Calculated properties

Sn6Ge7Si3 (Pm), neutral Ge-on-Sn antisite (site 3 of 6), 32-atom cell, from the pure elements | LDA (remark: doubtful: it includes the strain energy of another functional's geometry) | E_f -0.06 eV
TeAsCl, point defect O_Cl in a sheet, 1 in 12 | HSE06 (remark: doubtful) | ionisation energy 5.62 eV
In4AuPd5 (P4/mmm, #123), point defect Li_Au, 1 in 4 | PBEsol | average DOS within approximately ±0.4 eV of the Fermi level 0.343 states/eV per atom
ZrGeSSe3 (Cmc21, #36), sheet, 1 layer | r2SCAN+D3(BJ) | calculated E_g (direct) 1.375 eV
SiGeC3 (Cm) | r2SCAN | average volume per atom 10.2 Å³ per atom
Ga2In5AsSb6 (Cm, #8), point defect Sn_Sb (site 4 of 6), 8.33% Sn | r2SCAN | unit-cell parameter a 19.77 Å | b-axis lattice constant 4.450 Å | c-axis lattice parameter 11.07 Å | ⟨d⟩ from the doped site to its 4 NNs 2.753 Å | per-atom volume change ΔV/V_0 -0.224 %
ZrSc3O6 (P21/m, #11) | MACE-MPA-0 (machine-learned potential) | bulk elastic modulus 178 GPa
Nb4AuZnC2 (P-6m2), neutral Zn vacancy, 32-atom cell, from the pure elements | r2SCAN | E_f 2.43 eV
SrFeRhAs2 (I-4m2), (100) surface, 7.9 Å film | PBEsol (remark: doubtful) | net magnetic moment μ 0.13 Bohr magnetons per atom
Sc4Si3GeO14 (P1) | M05-2X | calculated E_g 10.13 eV
(010) Rb2HOCl surface (P21/m, #11), 8.8 Å film | r2SCAN | surface energy γ 0.25 J m-2
SrPt3Ga4 (P4/mmm) | PBEsol | average DOS within approximately ±0.4 eV of the Fermi level 0.431 states/eV per atom | G_Hill 24.47 GPa | E_VRH 68.44 GPa | elastic constant C11 149.2 GPa | elastic constant C12 77.35 GPa | elastic constant C13 104.5 GPa
wurtzite ZnTe, point defect Pd_Zn, 1 in 18 | r2SCAN | unit-cell parameter a 4.295 Å | c-axis lattice parameter 7.129 Å | ⟨d⟩ from the doped site to its 4 NNs 2.638 Å | per-atom volume change ΔV/V_0 -0.402 %
(110) InHf5 surface (P4/mmm, #123), 8.8 Å film | MS-B86bl (remark: doubtful: it includes the strain energy of another functional's geometry) | surface energy γ 1.61 J m-2
Al5Ag3 (P3m1, #156) | PBEsol | bulk elastic modulus 96 GPa
Zr2TiS4Se2 (Cm) | r2SCAN+D3(BJ) | calculated width of the largest electronic gap close to E_F 0.578 eV | calculated gap between the highest occupied and lowest unoccupied levels 0.578 eV
In3Co2 (P-3m1, #164) | HSE06 (remark: doubtful: it includes the strain energy of another functional's geometry) | E_f 0.06 eV atom⁻¹
BiRu2O6 (P-31m, #162) | mBEEF | average DOS within approximately ±0.2 eV of the Fermi level 0.836 states/eV per atom
AlZr4N3 (P63/mmc, #194), neutral point defect Al_N (site 2 of 2), 48-atom cell, from the pure elements | HSE06 (remark: doubtful: it includes the strain energy of another functional's geometry) | E_f 6.81 eV
W2SeTe3, sheet | HSEsol | calculated width of the largest electronic gap close to E_F 1.595 eV | calculated gap between the highest occupied and lowest unoccupied levels 1.595 eV
(110) CdSr2Sb2 surface (Cmc21, #36), 9.1 Å film | HSE06 | ionisation energy 3.41 eV
TiTe (Pnma, #62), point defect P_Te, 1 in 16 | HSE06 | average DOS within approximately ±0.4 eV of the Fermi level 0.456 states/eV per atom
(110) CsCl-type CoSc surface, 8.7 Å film | PBEsol | calculated E_g 0.00 eV [measured: bulk CoSc (CsCl type, Pm-3m): band gap 0 eV (a metal, no gap)]
Sn2Ir2Ba (Fddd, #70) | r2SCAN | calculated E_g 0.00 eV